First-principles data

* KEuP4O12 [P2_1, monoclinic]: r²SCAN K 3p electron count per atom (filled states) 6.0, centroid of the occupied K 3p PDOS (E_VBM = 0) -10.76 eV, Eu 5d electron count per atom (filled states) 1.1, centroid of the occupied Eu 5d PDOS (E_VBM = 0) -3.66 eV, Eu 4f electron count per atom (filled states) 6.1, centroid of the occupied Eu 4f PDOS (E_VBM = 0) -0.80 eV
* YZn2Si2 [I4/mmm]: r²SCAN Y 4d electron count per atom (filled states) 2.4, normalized first moment of the occupied Y 4d projected density of states about EF -3.06 eV, Zn 3d electron count per atom (filled states) 9.9, normalized first moment of the occupied Zn 3d projected density of states about EF -8.30 eV, Si 3p electron count per atom (filled states) 3.5, normalized first moment of the occupied Si 3p projected density of states about EF -4.11 eV
* Sc4Cu3Ga [R-3m, rhombohedral]: r²SCAN Sc 3d electron count per atom (filled states) 1.9, normalized first moment of the occupied Sc 3d projected density of states about EF -1.92 eV, Cu 3d electron count per atom (filled states) 9.7, normalized first moment of the occupied Cu 3d projected density of states about EF -3.33 eV, Ga 4s electron count per atom (filled states) 1.3, normalized first moment of the occupied Ga 4s projected density of states about EF -6.64 eV
* LaHf4Se8 [R-3m]: r²SCAN+rVV10 La 5d electron count per atom (filled states) 1.9, La 4f electron count per atom (filled states) 0.3, normalized first moment of the occupied La 4f projected density of states about EF -2.54 eV, Hf 5d electron count per atom (filled states) 2.8, Se 4p electron count per atom (filled states) 4.5, normalized first moment of the occupied Se 4p projected density of states about EF -4.16 eV